Computed values

According to optB88-vdW, the (101) surface of Zr4RuRh (space group P4/mmm) (6.2 Å film) (remark: doubtful: it includes the strain energy of another functional's geometry) has a surface energy σ of 2.01 J/m².

At the r²SCAN level, a neutral Sc vacancy in ScBiO3 (space group R-3) (30-atom cell) shows a net spin magnetic moment per cell of 1.002 μB and a largest atomic spin magnetic moment of 0.172 μB.